Computed values

Calculations on Ge and Si on each other's sites in zincblende GeSi (charge: 0) with r2SCAN meta-GGA yield an energy to exchange two nearby atoms of -0.03 eV.
With r2SCAN meta-GGA, we obtain for Al and Au on each other's sites in LaAuAl (Pnma) (charge: 0) an energy to exchange two nearby atoms of 0.23 eV.
With r2SCAN meta-GGA, we obtain for Y and Zn on each other's sites in Y6Zn23 (Fm-3m) (charge: 0) an energy to exchange two nearby atoms of 2.04 eV.
With r2SCAN meta-GGA, we obtain for Fe and Si on each other's sites in Fe<sub>5</sub>Si (P-3m1, #164) (charge: 0) an energy to exchange two nearby atoms of 0.04 eV.
Calculations on Ag and Ba on each other's sites in Ba<sub>2</sub>YAg<sub>5</sub>S<sub>6</sub> (C2/m, #12) (charge: 0) with r2SCAN meta-GGA (remark: ends as another defect, in which an exchanged atom lies far from the site that it was given) yield an energy to exchange two nearby atoms of 1.55 eV.
With r2SCAN meta-GGA, we obtain for Cu and Ge on each other's sites in ScCuGe (P-62m, #189) (charge: 0) an energy to exchange two nearby atoms of 1.70 eV.
With r2SCAN meta-GGA, we obtain for B and Co on each other's sites in dicobalt boride (Co<sub>2</sub>B) (I4/mcm, #140) (charge: 0) an energy to exchange two nearby atoms of 2.86 eV.
Calculations on Mg and Sn on each other's sites in normal spinel magnesium orthostannate (Fd-3m, #227) (charge: 0) with r2SCAN meta-GGA yield an energy to exchange two nearby atoms of 1.60 eV.
With r2SCAN meta-GGA, we obtain for Co and Ru on each other's sites in Zr<sub>3</sub>CoRu<sub>2</sub> (P4/mmm, #123) (charge: 0) an energy to exchange two nearby atoms of 0.05 eV.
Calculations on S and Se on each other's sites in In2SeS2 (I41md) (charge: 0) with r2SCAN+rVV10 yield an energy to exchange two nearby atoms of 0.14 eV.
With r2SCAN meta-GGA, we obtain for Ca and Zr on each other's sites in calcium zirconate (CaZrO<sub>3</sub>) (R3c, #161) (charge: 0) an energy to exchange two nearby atoms of 1.63 eV.
With r2SCAN meta-GGA, we obtain for Ag and Zr on each other's sites in Zr<sub>4</sub>AgC<sub>3</sub> (P6<sub>3</sub>/mmc, #194) (charge: 0) an energy to exchange two nearby atoms of 2.84 eV.
Calculations on Al and Ga on each other's sites in BiGa2Al(BO3)4 (C2) (charge: 0) with r2SCAN meta-GGA yield an energy to exchange two nearby atoms of -0.08 eV.
With r2SCAN meta-GGA, we obtain for Cd and Pb on each other's sites in Pb<sub>2</sub>CdTeO<sub>6</sub> (C2/c, #15) (charge: 0) an energy to exchange two nearby atoms of 0.80 eV.
Calculations on Hf and Ti on each other's sites in Hf<sub>3</sub>TiO<sub>8</sub> (P-1, #2) (charge: 0) with r2SCAN meta-GGA yield an energy to exchange two nearby atoms of -0.07 eV.
With r2SCAN meta-GGA, we obtain for Ca and Pt on each other's sites in Ca<sub>4</sub>PtO<sub>6</sub> (R-3c, #167) (charge: 0) an energy to exchange two nearby atoms of 3.63 eV.
With r2SCAN meta-GGA, we obtain for Nb and Sr on each other's sites in SrNb<sub>4</sub>O<sub>11</sub> (P6<sub>3</sub>22, #182) (charge: 0) an energy to exchange two nearby atoms of 3.51 eV.
Calculations on Ta and Y on each other's sites in YTa3N6 (P21/m) (charge: 0) with r2SCAN meta-GGA yield an energy to exchange two nearby atoms of 1.44 eV.
With r2SCAN meta-GGA, we obtain for Al and Ti on each other's sites in Al<sub>4</sub>TiO<sub>8</sub> (C2/m, #12) (charge: 0) an energy to exchange two nearby atoms of 0.23 eV.
Calculations on Bi and Y on each other's sites in Y<sub>2</sub>BiO<sub>2</sub> (I4/mmm, #139) (charge: 0) with r2SCAN meta-GGA yield an energy to exchange two nearby atoms of 7.80 eV.
Calculations on Te and Zr on each other's sites in Zr<sub>3</sub>Te (I-4, #82) (charge: 0) with r2SCAN meta-GGA yield an energy to exchange two nearby atoms of 2.13 eV.
Calculations on In and Zr on each other's sites in ZrIn<sub>3</sub> (I4/mmm, #139) (charge: 0) with r2SCAN meta-GGA yield an energy to exchange two nearby atoms of 1.76 eV.
With r2SCAN meta-GGA, we obtain for Pt and Zr on each other's sites in B33 ZrPt (charge: 0) an energy to exchange two nearby atoms of 4.33 eV.
With r2SCAN meta-GGA, we obtain for Cr and Si on each other's sites in C40 CrSi2 (P6222) (charge: 0) an energy to exchange two nearby atoms of 5.15 eV.
Calculations on Al and Hf on each other's sites in Hf<sub>3</sub>Al<sub>3</sub>C<sub>5</sub> (P6<sub>3</sub>/mmc, #194) (charge: 0) with r2SCAN meta-GGA yield an energy to exchange two nearby atoms of 3.07 eV.
Calculations on Cu and Si on each other's sites in black dioptase (copper metasilicate) (charge: 0) with r2SCAN meta-GGA yield an energy to exchange two nearby atoms of 4.58 eV.
With r2SCAN meta-GGA, we obtain for Cs and Mn on each other's sites in CsMn(SCN)3 (P21/c) (charge: 0) (remark: ends as another defect, in which an exchanged atom lies far from the site that it was given) an energy to exchange two nearby atoms of 1.45 eV.
With r2SCAN meta-GGA, we obtain for Co and Mn on each other's sites in Co2MnGe (Fm-3m) (charge: 0) an energy to exchange two nearby atoms of 1.04 eV.
Calculations on Ge and Te on each other's sites in HfGeTe (P4/nmm) (charge: 0) with r2SCAN+rVV10 yield an energy to exchange two nearby atoms of 2.84 eV.
With r2SCAN meta-GGA, we obtain for Sr and Ti on each other's sites in tausonite (strontium titanate) (charge: 0) an energy to exchange two nearby atoms of 8.53 eV.
Calculations on Ge and Mo on each other's sites in alpha-molybdenum digermanide (charge: 0) with r2SCAN meta-GGA yield an energy to exchange two nearby atoms of 4.05 eV.
With r2SCAN+rVV10, we obtain for Pd and Te on each other's sites in PdTe2 (P-3m1) (charge: 0) an energy to exchange two nearby atoms of 1.72 eV.